Relaxed structures from a DFT study of N on O's site near the interface of amorphous HfO2 on amorphous InGaZn4O7

They can include metastable forms and reference structures, such as a clean host or a free molecule. Learned potentials proposed many of the starting structures, and made any amorphous part.

A periodic cell (Ga11Hf40In11NO156Zn44, charge +1), relaxed in r2SCAN:
263
Lattice="11 0 0 0 11 0 0 0 26.5684" pbc="T T T"
O 4.44 8.625 0.126
O 10.982 7.152 0.537
O 2.995 6.457 0.633
O 9.735 9.523 0.786
In 1.513 2.545 0.856
O 6.841 8.947 0.89
Zn 7.404 7.082 1.092
O 1.94 10.026 1.148
Zn 0.115 10.834 1.094
O 6.207 5.558 1.321
Zn 5.94 1.807 1.431
Zn 2.914 8.374 1.424
O 1.312 4.494 1.489
In 8.006 10.512 1.607
O 5.286 10.961 1.579
O 10.89 1.584 2.045
Zn 4.451 6.008 1.967
Zn 3.401 0.08 2.08
Zn 10.178 7.924 2.156
O 7.836 1.445 2.324
O 2.657 1.848 2.462
Zn 5.599 9.091 2.501
O 5.417 3.255 2.573
O 8.926 4.137 2.675
Zn 6.948 4.371 2.704
Ga 9.323 2.375 2.797
O 8.454 7.262 2.769
O 4.239 7.811 2.851
Zn 1.493 5.188 3.24
O 3.475 5.425 3.604
O 0.133 6.521 3.638
O 7.073 9.939 3.579
Zn 1.018 1.847 3.728
In 3.763 3.217 3.741
O 10.298 9.204 3.861
O 3.971 10.596 3.962
In 9.064 5.724 4.122
Zn 5.783 0.228 4.342
O 1.749 3.53 4.438
O 9.984 1.893 4.528
O 2.203 8.371 4.532
Zn 8.243 8.725 4.5
O 7.115 4.882 4.626
Ga 3.624 7.047 4.607
Ga 0.417 7.973 4.748
Zn 10.165 10.954 4.728
O 5.05 2.058 5.019
O 1.281 0.305 5.088
Ga 2.754 10.042 5.156
Zn 6.391 3.359 5.472
O 8.297 7.205 5.665
O 5.077 7.395 5.68
Zn 1.07 4.702 5.918
O 10.074 4.976 5.859
Zn 9.579 3.085 6.115
Zn 6.541 6.145 6.091
O 8.905 10.371 6.084
O 2.41 6.115 6.238
O 6.023 10.845 6.35
Ga 1.194 1.367 6.639
O 0.108 7.952 6.552
O 7.787 2.419 6.723
Zn 5.386 8.989 6.729
Zn 4.694 1.304 6.757
Ga 7.703 0.499 6.918
O 0.487 3.019 6.923
O 5.359 4.507 6.863
O 3.312 9.495 6.865
In 9.483 6.587 7.325
O 2.867 1.133 7.383
Zn 10.232 9.578 7.373
Zn 3.724 5.31 7.474
Zn 2.006 7.683 7.535
O 0.079 0.34 7.691
O 7.638 5.535 7.956
O 6.362 8.35 8.334
In 6.591 3.661 8.409
O 5.241 2.023 8.492
Ga 2.68 10.473 8.452
O 7.708 0.274 8.734
Zn 0.658 3.901 8.721
O 10.698 5.583 8.73
O 9.42 8.401 8.744
O 3.496 6.916 8.83
O 1.449 9.12 8.802
O 2.622 4.163 8.87
Zn 3.329 2.372 9.199
Ga 0.242 0.945 9.436
Zn 4.648 8.37 9.433
Zn 5.758 0.551 9.615
In 6.747 6.469 9.594
O 4.205 10.262 9.581
O 2.049 0.79 9.815
O 10.692 2.619 9.817
In 7.725 9.355 9.789
O 5.351 4.907 10.014
In 10.963 8.961 10.311
Zn 8.276 1.366 10.418
O 7.375 3.132 10.398
In 3.294 5.525 10.437
O 10.108 10.897 10.38
Ga 10.29 5.931 10.465
O 6.061 8.007 10.844
O 8.436 6.136 10.872
O 4.076 2.11 11.033
O 0.558 7.123 11.058
O 6.914 10.994 11.089
Zn 5.577 3.369 11.353
In 3.327 -0.001 11.517
O 8.947 8.88 11.498
Zn 8.417 4.284 11.632
O 10.418 4.57 11.728
Zn 10.774 2.645 11.775
O 1.582 9.807 11.912
O 2.286 4.603 12.064
O 3.714 6.9 12.091
Zn 2.07 7.968 12.167
Zn 9.414 10.643 12.244
O 9.084 1.619 12.287
Zn 2.746 2.679 12.397
Zn 8.291 7.401 12.54
Ga 5.173 7.963 12.551
O 4.705 9.748 12.575
Zn 6.374 10.788 12.936
O 1.015 1.832 12.983
Zn 0.569 5.462 13.068
O 5.14 4.024 13.154
O 6.537 7.05 13.421
O 3.707 0.953 13.452
O 8.172 4.123 13.56
Zn 3.488 5.141 13.589
Zn 1.037 10.882 13.689
O 6.533 1.624 13.774
Ga 8.261 2.288 13.85
O 1.377 7.14 13.768
O 9.536 6.685 13.876
O 10.196 9.999 13.888
Zn 6.469 5.106 13.972
Zn 10.732 8.146 14.314
O 7.136 9.611 14.304
O 2.949 3.224 14.4
O 10.93 4.288 14.639
Zn 4.07 10.279 14.598
Hf 4.802 2.242 14.673
O 4.505 8.242 14.741
O 2.168 9.755 14.883
Hf 1.131 2.709 14.988
O 9.289 1.539 15.18
Hf 9.268 5.277 15.327
O 3.102 5.778 15.409
Hf 2.566 7.737 15.409
Hf 8.72 10.346 15.383
Hf 6.481 7.864 15.545
O 0.964 0.889 15.648
O 7.244 5.916 15.61
O 4.754 0.7 16.025
O 5.107 3.783 16.023
O 0.625 7.969 16.143
O 8.446 8.363 16.123
O 8.185 3.784 16.232
O 7.515 0.474 16.571
O 10.222 10.021 16.649
O 1.839 3.311 16.82
Hf 1.293 10.281 16.873
O 5.348 6.572 17.023
Hf 3.386 4.641 17.073
O 9.799 6.034 17.117
O 5.851 9.1 17.067
Hf 8.717 2.09 17.209
O 2.874 8.771 17.188
Hf 6.586 4.732 17.365
Hf 10.079 8.039 17.453
Hf 5.809 0.067 17.688
O 10.246 3.524 18.063
O 1.924 0.659 18.16
Hf 4.423 7.918 18.214
O 10.125 1.047 18.305
O 7.223 2.855 18.325
O 2.94 6.205 18.296
Hf 0.897 2.299 18.521
O 4.869 4.279 18.482
O 0.346 9.367 18.643
O 7.666 5.828 18.744
O 8.75 8.658 18.928
O 7.446 0.251 19.036
O 4.614 9.896 18.997
O 5.073 1.486 19.228
O 2.291 3.784 19.238
Hf 9.552 5.112 19.172
O 0.265 6.813 19.327
Hf 9.339 10.606 19.541
O 5.6 7.415 19.842
Hf 4.182 3.235 20.06
Hf 1.839 5.662 20.059
Hf 7.174 1.97 20.304
Hf 7.626 7.667 20.272
O 8.617 3.632 20.369
Hf 1.048 8.747 20.379
O 0.584 2.016 20.532
O 2.758 7.555 20.556
Hf 4.312 10.963 20.615
O 10.909 4.661 20.753
O 8.95 1.099 20.858
O 8.971 6.41 20.92
O 2.361 10.245 20.976
O 10.848 10.333 21.018
O 5.884 3.418 21.101
O 3.309 1.697 21.163
O 3.53 4.957 21.228
O 8.305 9.513 21.288
O 6.115 0.522 21.456
Hf 9.947 2.738 21.58
Hf 4.659 7.372 21.692
Hf 1.574 0.878 21.932
O 4.73 9.424 21.911
O 0.002 7.963 22.062
O 6.707 7.953 22.159
O 1.386 5.894 22.348
Hf 10.206 5.858 22.426
O 7.856 2.544 22.669
O 5.704 5.884 22.667
Hf 6.593 10.016 22.71
Hf 9.826 9.91 22.77
O 1.726 3.057 22.943
O 10.801 1.165 22.988
Hf 6.526 4.077 22.951
Hf 2.875 4.583 23.14
O 10.299 3.928 23.228
O 8.269 5.495 23.391
O 3.514 7.367 23.364
O 1.116 9.757 23.468
O 4.609 3.487 23.622
Hf 1.445 7.616 23.599
O 8.271 10.918 23.561
O 2.531 0.766 23.845
O 8.8 8.325 23.81
Hf 7.111 7.066 24.086
O 5.731 0.59 24.257
O 10.896 6.622 24.515
O 6.062 8.885 24.504
N 0.064 9.533 24.514
Hf 0.45 2.464 24.556
Hf 7.732 1.53 24.657
O 2.421 5.702 24.818
Hf 4.101 1.895 24.857
O 7.182 3.606 24.95
Zn 9.12 4.205 24.915
O 9.506 2.115 25.169
O 5.638 6.12 25.264
O 2.23 8.392 25.339
Hf 2.004 10.441 25.363
O 2.386 2.914 25.539
Hf 3.946 7.165 25.458
Hf 9.846 8.112 25.605
O 10.971 4.113 25.777
O 8.263 6.921 25.889
O 3.79 0.152 25.984
O 0.794 0.928 26.084
Hf 5.639 10.182 26.082
O 7.33 0.394 26.326
Zn 5.939 4.415 26.282
O 5.151 2.628 26.384
Hf 1.101 5.653 26.426

A periodic cell (Ga11Hf40In11NO156Zn44, charge +4, net moment 1 μB), relaxed in r2SCAN:
263
Lattice="11 0 0 0 11 0 0 0 26.5684" pbc="T T T"
O 3.309 6.543 0.266
O 0.368 7.176 0.547
O 6.687 8.88 0.714
In 1.729 2.547 0.869
O 9.827 9.365 0.995
Zn 7.518 7.119 1.103
O 1.931 10.035 1.123
Zn 0.085 10.94 1.087
Zn 2.871 8.318 1.235
Zn 6.123 1.652 1.446
O 1.65 4.543 1.409
O 6.28 5.652 1.363
In 8.002 10.346 1.591
O 5.23 10.815 1.613
Zn 4.487 6.048 1.873
O 0.011 1.665 2.018
Zn 3.39 0.015 2.211
Zn 10.343 7.795 2.218
O 5.449 3.189 2.287
O 7.953 1.245 2.449
O 2.748 1.812 2.506
Zn 6.985 4.308 2.632
Zn 5.54 9.039 2.62
O 8.958 4.055 2.683
O 8.563 7.212 2.741
O 4.117 7.83 2.651
Ga 9.392 2.307 2.802
Zn 1.565 5.145 3.222
O 3.587 5.401 3.521
O 7.088 9.789 3.532
O 0.201 6.458 3.623
In 3.9 3.219 3.669
Zn 1.089 1.845 3.758
O 10.354 9.126 3.929
O 4.056 10.502 4.018
In 9.079 5.651 4.112
Zn 5.881 0.179 4.334
O 1.854 3.533 4.396
O 10.093 1.834 4.525
O 7.101 4.834 4.546
O 2.247 8.308 4.538
Zn 8.338 8.681 4.526
Ga 3.6 6.942 4.646
Zn 10.247 10.896 4.737
Ga 0.472 7.892 4.785
O 5.154 2.036 4.93
O 1.351 0.248 5.08
Ga 2.8 9.968 5.187
Zn 6.499 3.311 5.481
O 5.143 7.397 5.526
O 8.332 7.12 5.647
O 10.125 4.91 5.831
Zn 1.121 4.634 5.893
Zn 6.55 6.103 6.025
Zn 9.649 3.018 6.111
O 8.936 10.3 6.055
O 2.491 6.053 6.17
O 6.068 10.816 6.318
Ga 1.239 1.296 6.642
O 0.161 7.854 6.585
Zn 4.733 1.291 6.69
O 7.851 2.36 6.704
Zn 5.428 8.941 6.666
O 5.403 4.463 6.823
Ga 7.754 0.443 6.898
O 0.552 2.961 6.907
O 3.351 9.396 6.883
In 9.511 6.499 7.314
O 2.924 1.052 7.35
Zn 10.266 9.508 7.356
Zn 3.755 5.217 7.46
Zn 2.04 7.627 7.546
O 0.092 0.288 7.68
O 7.676 5.451 7.93
O 6.381 8.28 8.27
In 6.617 3.603 8.393
Ga 2.716 10.407 8.445
O 5.264 1.972 8.46
O 7.738 0.216 8.713
Zn 0.683 3.823 8.719
O 10.71 5.493 8.729
O 9.424 8.338 8.716
O 2.652 4.097 8.833
O 3.504 6.842 8.793
O 1.468 9.07 8.811
Zn 3.353 2.303 9.175
Zn 4.665 8.305 9.342
Ga 0.27 0.872 9.436
In 6.771 6.399 9.538
Zn 5.802 0.479 9.55
O 4.25 10.199 9.559
In 7.731 9.292 9.75
O 2.084 0.727 9.786
O 10.767 2.551 9.864
O 5.363 4.852 9.979
In 10.937 8.883 10.272
Zn 8.292 1.308 10.404
O 7.381 3.067 10.385
In 3.302 5.446 10.401
O 10.135 10.832 10.391
Ga 10.295 5.841 10.459
O 6.086 7.947 10.772
O 8.437 6.067 10.854
O 4.04 2.083 11.042
O 0.553 7.058 11.035
O 6.93 10.933 11.069
Zn 5.576 3.307 11.314
O 8.934 8.817 11.477
In 3.383 10.965 11.475
Zn 8.416 4.217 11.619
Zn 10.792 2.578 11.824
O 10.417 4.507 11.758
O 1.633 9.773 11.891
O 2.265 4.557 12.051
O 3.715 6.843 12.051
Zn 2.078 7.913 12.08
Zn 9.354 10.576 12.231
O 9.09 1.567 12.275
Zn 2.719 2.633 12.438
Ga 5.178 7.928 12.424
Zn 8.252 7.333 12.492
O 4.71 9.694 12.547
Zn 6.369 10.731 12.916
Zn 0.584 5.465 13.042
O 5.127 3.986 13.107
O 0.974 1.748 13.151
O 6.469 7.047 13.416
O 3.708 0.91 13.452
Zn 3.506 5.148 13.51
Zn 1.006 10.757 13.523
O 8.16 4.078 13.556
O 6.515 1.571 13.74
O 1.329 7.212 13.718
Ga 8.236 2.233 13.814
O 9.487 6.653 13.845
Zn 6.443 5.074 13.944
O 10.166 9.973 13.896
Zn 10.653 8.112 14.318
O 7.124 9.595 14.335
O 2.943 3.199 14.421
Hf 4.806 2.236 14.629
Zn 4.01 10.303 14.628
O 10.972 4.296 14.672
O 4.412 8.354 14.833
O 2.004 9.97 15.028
Hf 1.109 2.721 15.066
O 9.227 1.456 15.155
Hf 9.239 5.245 15.279
O 3.112 5.885 15.284
Hf 2.469 7.81 15.362
Hf 8.717 10.291 15.422
Hf 6.451 7.866 15.508
O 7.227 5.903 15.575
O 5.184 3.835 15.917
O 4.764 0.745 16.04
O 0.53 7.838 16.143
O 8.191 3.737 16.201
O 8.393 8.337 16.195
O 0.679 1.276 16.375
O 7.582 0.39 16.722
O 10.227 9.968 16.696
O 1.944 3.448 16.817
Hf 3.461 4.769 16.924
O 5.311 6.541 16.982
Hf 1.245 10.301 17.027
O 9.636 5.971 17.115
O 5.835 9.089 17.063
Hf 8.808 2.048 17.172
O 2.785 8.767 17.189
Hf 6.594 4.691 17.272
Hf 10.05 7.97 17.509
Hf 5.797 0.054 17.667
O 10.254 3.43 18.068
Hf 4.388 7.95 18.135
O 7.273 2.816 18.287
O 2.913 6.207 18.261
O 2.009 0.515 18.424
Hf 0.97 2.22 18.36
O 4.869 4.267 18.365
O 9.952 0.946 18.528
O 0.37 9.223 18.687
O 7.591 5.804 18.826
O 4.538 9.92 18.94
Hf 9.573 5.064 19.124
O 0.113 6.585 19.132
O 8.698 8.605 19.132
O 7.273 0.202 19.247
O 5.046 1.534 19.175
O 2.224 3.716 19.242
Hf 9.133 10.575 19.713
O 5.432 7.412 19.834
Hf 4.128 3.292 19.937
Hf 1.769 5.64 19.933
Hf 7.112 2.061 20.24
Hf 7.492 7.347 20.204
O 8.59 3.565 20.45
Hf 4.292 0.039 20.523
O 0.611 1.933 20.482
Hf 1.048 8.917 20.485
O 2.645 7.556 20.588
O 10.91 4.558 20.704
O 5.918 3.701 20.931
O 9.02 6.313 20.918
O 3.325 1.776 21.128
O 3.484 4.942 21.072
O 2.38 10.296 21.128
O 8.779 1.107 21.163
O 10.664 10.299 21.157
O 5.908 0.855 21.545
Hf 10.07 2.7 21.482
Hf 4.481 7.494 21.668
O 4.966 9.445 21.715
O 7.992 9.585 21.717
Hf 1.667 1.017 21.969
O 0.142 7.929 22.033
O 6.601 6.959 22.12
O 1.373 5.776 22.259
Hf 10.208 5.74 22.418
Hf 6.274 4.569 22.686
Hf 6.414 10.42 22.822
Hf 9.499 10.401 22.923
O 10.844 1.179 23.035
O 1.793 2.937 23.001
Hf 2.92 4.621 22.999
O 4.568 5.999 23.123
O 10.268 3.805 23.204
O 7.274 3.055 23.304
O 4.601 3.492 23.378
O 3.338 8.138 23.386
O 8.358 5.627 23.486
Hf 1.434 7.519 23.48
O 8.008 0.393 23.701
O 2.627 0.531 23.838
O 9.111 8.577 23.941
Hf 7.492 7.343 24.181
O 5.561 0.559 24.363
O 6.097 8.884 24.382
O 10.902 6.56 24.482
Hf 0.478 2.579 24.578
O 2.493 5.953 24.594
Hf 4.077 2.027 24.724
O 1.058 8.922 24.917
Hf 7.436 2.02 25.019
Hf 4.241 7.143 25.014
O 10.027 10.485 25.126
O 6.028 6.213 25.171
Zn 9.245 4.962 25.295
O 9.592 1.665 25.422
O 2.475 3.16 25.482
Hf 2.292 10.48 25.556
Hf 10.189 8.319 25.733
O 0.035 4.164 25.763
O 5.57 2.777 25.853
N 9.688 0.45 26.009
O 1.069 1.054 26.049
O 7.99 3.724 25.959
O 8.606 6.99 25.96
O 3.846 8.994 25.953
Hf 5.528 10.278 26.118
O 3.839 0.604 26.227
Zn 6.276 4.554 26.339
Hf 1.348 5.633 26.343
O 7.097 0.567 26.527

A periodic cell (Ga11Hf40In11NO156Zn44, charge +4, net moment 1 μB), relaxed in r2SCAN:
263
Lattice="11 0 0 0 11 0 0 0 26.5684" pbc="T T T"
O 3.285 6.475 0.296
O 0.233 6.98 0.509
O 6.693 8.82 0.727
In 1.749 2.446 0.909
O 9.825 9.292 0.953
Zn 7.514 7.066 1.113
O 1.953 9.99 1.146
Zn 0.081 10.857 1.086
Zn 2.927 8.29 1.247
O 6.286 5.589 1.346
Zn 6.121 1.636 1.392
O 1.626 4.444 1.446
In 8.01 10.297 1.592
O 5.26 10.785 1.613
Zn 4.504 5.989 1.885
O 0.006 1.585 2.026
Zn 10.326 7.718 2.186
Zn 3.421 10.962 2.224
O 5.448 3.148 2.309
O 7.954 1.214 2.42
O 2.762 1.747 2.552
Zn 6.99 4.256 2.637
Zn 5.561 9.007 2.639
O 8.967 4.016 2.682
O 8.552 7.168 2.749
O 4.153 7.777 2.665
Ga 9.394 2.263 2.8
Zn 1.563 5.104 3.244
O 3.582 5.364 3.526
O 7.108 9.764 3.539
O 0.207 6.433 3.613
In 3.904 3.182 3.69
Zn 1.086 1.806 3.773
O 10.353 9.103 3.905
O 4.087 10.451 4.028
In 9.082 5.615 4.116
Zn 5.902 0.164 4.331
O 1.859 3.493 4.413
O 10.095 1.805 4.528
O 7.105 4.806 4.545
O 2.254 8.288 4.526
Zn 8.354 8.657 4.534
Ga 3.608 6.921 4.637
Zn 10.253 10.865 4.736
Ga 0.476 7.878 4.765
O 5.166 2.007 4.942
O 1.357 0.215 5.09
Ga 2.811 9.942 5.189
Zn 6.508 3.287 5.491
O 5.148 7.373 5.527
O 8.336 7.095 5.647
O 10.134 4.89 5.831
Zn 1.132 4.616 5.904
Zn 6.556 6.081 6.022
Zn 9.66 2.996 6.117
O 8.948 10.274 6.06
O 2.496 6.039 6.167
O 6.084 10.793 6.318
Ga 1.246 1.281 6.642
O 0.167 7.845 6.569
Zn 4.748 1.259 6.698
O 7.863 2.34 6.704
Zn 5.436 8.921 6.66
O 5.409 4.453 6.824
Ga 7.769 0.422 6.9
O 0.562 2.947 6.913
O 3.358 9.377 6.887
O 2.932 1.038 7.346
In 9.519 6.492 7.31
Zn 10.289 9.496 7.366
Zn 3.763 5.216 7.461
Zn 2.043 7.622 7.541
O 0.086 0.29 7.682
O 7.685 5.442 7.93
O 6.389 8.275 8.268
In 6.619 3.601 8.398
Ga 2.72 10.403 8.445
O 5.271 1.965 8.457
O 7.746 0.209 8.716
Zn 0.697 3.827 8.719
O 10.733 5.503 8.718
O 9.433 8.336 8.727
O 2.662 4.103 8.833
O 3.51 6.848 8.792
O 1.457 9.077 8.797
Zn 3.363 2.308 9.163
Zn 4.672 8.313 9.343
Ga 0.271 0.882 9.433
In 6.772 6.411 9.525
Zn 5.809 0.48 9.556
O 4.251 10.205 9.557
O 2.087 0.737 9.78
In 7.74 9.294 9.76
O 10.759 2.561 9.85
O 5.372 4.861 9.982
In 10.945 8.905 10.284
Zn 8.301 1.309 10.403
O 7.38 3.068 10.386
In 3.314 5.459 10.406
Ga 10.304 5.859 10.442
O 10.141 10.856 10.408
O 8.445 6.089 10.835
O 6.093 7.963 10.77
O 4.044 2.107 11.032
O 0.553 7.072 11.036
O 6.937 10.945 11.073
Zn 5.578 3.323 11.329
O 8.954 8.845 11.491
In 3.381 10.989 11.47
Zn 8.419 4.235 11.591
O 10.415 4.517 11.735
Zn 10.778 2.588 11.808
O 1.633 9.775 11.876
O 2.261 4.585 12.042
O 3.728 6.863 12.055
Zn 2.083 7.915 12.078
O 9.082 1.581 12.282
Zn 9.359 10.597 12.259
Zn 2.71 2.658 12.409
Ga 5.179 7.965 12.428
Zn 8.268 7.346 12.472
O 4.718 9.734 12.534
Zn 6.365 10.783 12.922
Zn 0.562 5.483 13.03
O 0.97 1.751 13.115
O 5.117 4.032 13.119
O 3.703 0.946 13.442
O 6.5 7.105 13.4
O 8.148 4.11 13.525
Zn 3.468 5.163 13.546
Zn 1.018 10.769 13.503
O 6.49 1.628 13.729
O 1.342 7.207 13.718
Ga 8.216 2.266 13.805
O 9.514 6.661 13.813
Zn 6.443 5.133 13.906
O 10.178 10.002 13.941
Zn 10.66 8.126 14.308
O 2.916 3.229 14.376
O 7.126 9.675 14.358
Hf 4.781 2.3 14.627
Zn 4.013 10.335 14.607
O 10.948 4.291 14.652
O 4.431 8.364 14.777
Hf 1.087 2.714 15.029
O 2.023 9.987 14.994
O 9.21 1.496 15.15
Hf 9.223 5.261 15.246
O 3.102 5.889 15.349
Hf 2.506 7.826 15.343
O 7.21 5.942 15.543
Hf 6.471 7.915 15.494
Hf 8.729 10.322 15.456
O 4.739 0.791 16.019
O 5.127 3.864 15.976
O 0.541 7.95 16.118
O 8.135 3.777 16.165
O 8.419 8.351 16.15
O 0.665 1.261 16.334
O 7.587 0.434 16.756
O 1.935 3.423 16.769
O 10.16 10.013 16.857
Hf 3.413 4.776 17.007
O 5.363 6.617 17.001
O 5.836 9.153 17.04
Hf 1.229 10.269 16.987
O 9.611 5.979 17.071
O 2.853 8.795 17.13
Hf 8.784 2.128 17.151
Hf 6.585 4.784 17.275
Hf 10.076 7.94 17.525
Hf 5.76 0.102 17.638
O 10.255 3.483 18.035
Hf 4.422 8.005 18.141
Hf 0.962 2.221 18.312
O 7.297 2.917 18.319
O 2.914 6.291 18.309
O 1.956 0.487 18.396
O 4.895 4.386 18.408
O 9.932 1.065 18.516
O 0.549 9.068 18.622
O 7.614 5.857 18.884
O 4.533 9.981 18.947
O 2.257 3.792 19.136
Hf 9.549 5.052 19.146
O 0.042 6.534 19.094
O 8.702 8.609 19.069
O 7.152 0.273 19.247
O 5.013 1.633 19.17
Hf 9.023 10.615 19.538
Hf 4.127 3.385 19.944
Hf 1.712 5.7 19.929
O 5.447 7.483 19.874
Hf 7.092 2.153 20.263
Hf 7.542 7.42 20.288
O 0.725 1.95 20.447
Hf 4.376 0.134 20.533
O 8.584 3.627 20.533
Hf 1.119 9.154 20.473
O 10.914 4.507 20.699
O 2.56 7.629 20.697
O 10.549 10.399 20.848
O 5.884 3.773 21.002
O 9.095 6.417 21.023
O 8.724 1.128 21.076
O 3.374 4.971 21.078
O 2.458 10.466 21.091
O 3.448 1.895 21.223
Hf 10.096 2.596 21.403
O 5.973 0.884 21.581
O 8.009 9.506 21.603
Hf 4.468 7.574 21.68
O 4.968 9.51 21.74
Hf 1.776 1.141 22.006
O 1.229 5.912 22.218
O 6.592 7.019 22.177
O 0.283 8.723 22.345
Hf 10.108 5.527 22.512
Hf 6.247 4.577 22.802
Hf 9.618 10.251 22.753
Hf 6.487 10.414 22.824
O 10.896 1.095 22.937
O 1.732 3.008 23.031
Hf 2.871 4.668 22.988
O 4.502 6.045 23.077
O 10.166 3.617 23.185
O 7.135 2.969 23.35
Hf 1.409 7.574 23.447
O 3.324 8.184 23.446
O 4.514 3.574 23.513
O 8.225 5.501 23.511
O 8.124 0.289 23.644
O 2.614 0.562 23.883
O 9.005 8.559 23.959
Hf 7.441 7.301 24.184
O 10.762 6.578 24.283
O 5.614 0.541 24.366
O 6.091 8.862 24.4
Hf 0.462 2.496 24.599
O 2.439 5.925 24.597
Hf 4.097 2.007 24.787
Hf 7.485 1.895 24.992
Hf 4.187 7.096 25.023
O 10.229 10.406 25.021
O 5.962 6.103 25.124
O 1.148 8.704 25.137
O 9.636 1.557 25.356
Zn 9.192 4.943 25.445
O 2.458 3.088 25.548
Hf 2.286 10.41 25.571
O 0.019 4.148 25.683
Hf 10.17 8.238 25.683
N 9.726 0.305 25.892
O 5.586 2.668 25.954
O 7.993 3.603 25.976
O 8.581 6.88 25.954
O 3.872 8.927 26.009
O 1.069 0.982 26.088
Hf 5.549 10.216 26.114
O 3.845 0.518 26.223
Zn 6.283 4.471 26.338
Hf 1.371 5.534 26.392
O 7.145 0.47 26.508
